Simulation summary

Co2Ni8Zn in C2/m, (001) surface, 10.6 Å film | SevenNet-l3i5 (machine-learned potential) | surface energy: 2.5 J/m²
Nb3TiC2Ge2 in P3m1 | SevenNet-l3i5 (machine-learned potential) | shear modulus (Hill average): 72.06 GPa | Young's modulus (Hill average): 187.3 GPa | elastic constant C11: 253.5 GPa | elastic constant C12: 112.4 GPa | elastic constant C13: 113.4 GPa | elastic constant C33: 217.6 GPa
wurtzite CdSe in P63mc, Pd substituting for Cd, 1 in 18 | PBEsol | substitution energy: 2.2 eV
Hg2STe in P-4m2, P substituting for Te, 1 in 8 | MACE-MPA-0 (machine-learned potential) | substitution energy: 0.7 eV
Lu2ZnO4 in C2/m, neutral O vacancy (site 3 of 4), 28-atom cell, from the pure elements | PBEsol | defect formation energy: 4.5 eV
(101) calcium tungstate surface in I41/a, #88, 9.5 Å film | r2SCAN | ionization potential: 6.4 eV
Ru5Pt7 in Cm, #8 | HISS | density of states within about 0.4 eV of the Fermi level: 0.659 states/eV per atom
YScCSe in R3m, (11-20) surface, 8.9 Å film | PBEsol | electron affinity: 3.3 eV
InGa3PAs3 in Pmm2, #25, neutral P vacancy defect, 32-atom cell, from the pure elements | vdW-DF-cx (remark: doubtful: it includes the strain energy of another functional's geometry) | defect formation energy: 2.3 eV
Au3Sb2, (0001) film, about 8 Å thick, with Ni for the outermost Au | v2-sregTM | density of states within about 0.2 eV of the Fermi level: 0.740 states/eV per atom
ordered Mg0.5Zn0.5Pd in I4/mmm, #139 | LDA | density of states within about 0.4 eV of the Fermi level: 0.267 states/eV per atom
Mg4PtSi2 in R-3m | r2SCAN+SOC (remark: doubtful: it includes the strain energy of another functional's geometry) | energy of formation: -0.3 eV per atom
Co19PdB8P4 in C2/m, #12 | PBEsol+DMFT | largest lasting moment of a d shell in the paramagnet: 0.386 μB | largest instantaneous moment of a d shell: 1.472 μB
Cd3PCl3 in Pm, #6, Al-on-Cd substitution (site 2 of 3), 1 in 12 | PBEsol | theoretical widest gap near the Fermi level: 1.173 eV | theoretical gap between filled and empty levels: 0.000 eV [expt.: undoped Cd3PCl3 (phase not stated): optical gap 2.7 eV (UV-visible absorption)]
YZrBi in I4/mmm, #139, Pb-on-Bi substitution, 1 in 10 | HSE06 | density of states within about 0.4 eV of the Fermi level: 0.826 states/eV per atom
zinc-blende BP in F-43m, Fe substituting for B, 1 in 27 | r2SCAN-L (remark: doubtful: it includes the strain energy of another functional's geometry) | substitution energy: 2.7 eV
Cu5AgO2 in Cm | r2SCAN | density: 8.085 g/cm³ | mean distance to the nearest neighbour: 2.011 Å | lattice constant a: 4.826 Å | lattice constant b: 8.333 Å | lattice constant c: 4.766 Å | β of the conventional cell: 101.3 °
pentatantalum trisilicide in Fmmm, #69, Co-on-Si substitution (site 1 of 3), 1 in 12 | HSE12s | density of states within about 0.4 eV of the Fermi level: 0.262 states/eV per atom
Fe4Zn3, (001) film, about 10 Å thick ({100} on the underlying cubic axes), with Hg for the outermost Zn | PBEsol+SOC | work function: 4.5 eV
K2NaGaI4 in P2/m, #10, Se-on-I substitution (next to 2 Ga, 3 K and 1 Na), 25% Se | optB88-vdW (remark: doubtful) | theoretical widest gap near the Fermi level: 0.387 eV
ordered Si0.5Ge0.125Sn0.375 in Cmm2, #35, neutral Si vacancy defect (next to 1 Ge, 2 Si and 1 Sn), 32-atom cell | r2SCAN+SOC | density of states within about 0.4 eV of the Fermi level: 0.198 states/eV per atom
Sc3Ru2Ga in P4/mmm | PBEsol+DMFT | theoretical band gap: 0.0 eV
(110) ZnHfN2 surface in I-42d, #122, 8.3 Å film | PBEsol | ionization potential: 4.0 eV
Ba3MgAg2 in P4/mmm, #123 | MS-B86bl (remark: doubtful: it includes the strain energy of another functional's geometry) | energy of formation: -0.1 eV per atom
Ag4ZnIn2 in C2/m, #12 | r2SCAN | lattice constant a: 12.16 Å | lattice constant b: 3.001 Å | lattice constant c: 7.413 Å | density: 8.948 g/cm³ | mean distance to the nearest neighbour: 2.772 Å | β of the conventional cell: 94.41 °
Au4Cu4In in I4/m, #87 | HSE06 | theoretical band gap: 0.0 eV
Y2RuNiGa4 in Amm2, #38 | r2SCAN+SOC | density of states within about 0.4 eV of the Fermi level: 0.567 states/eV per atom
Tl2CdTiO4 in I-4, #82 | BEEF-vdW | median energy of the optical transitions: 5.633 eV
K3H2GeNO3 in P-1, Sb substituting for Ge, 1 in 4 | r2SCAN | substitution energy: 2.6 eV
SrRh2B2N in I4/mmm, #139, neutral N vacancy defect, 30-atom cell | HSE06 | density of states within about 0.4 eV of the Fermi level: 0.159 states/eV per atom
Ti5NbCN5 in P3m1, #156, neutral interstitial C, 48-atom cell | HSE06 | density of states within about 0.4 eV of the Fermi level: 0.298 states/eV per atom
A15 V3Pt in Pm-3n, Cu substituting for Pt, 1 in 8 | r2SCAN | lattice constant a: 4.771 Å | mean distance from the doped site to its 12 nearest neighbours: 2.635 Å | change in volume per atom: -0.765 %